We ran HSE06, on r2SCAN+rVV10's cells on trigonal Pb$_2$SeCl$_2$ (P-3m1, no. 164) and found that its HSE06 energy gap variation ΔE$_g$ upon 1% in-plane stretching is -45 meV.

When Nowotny–Juza LiCdP is calculated with HSE06, on r2SCAN+rVV10's cells, the HSE06 energy gap variation ΔE$_g$ upon 1% in-plane stretching is -103 meV.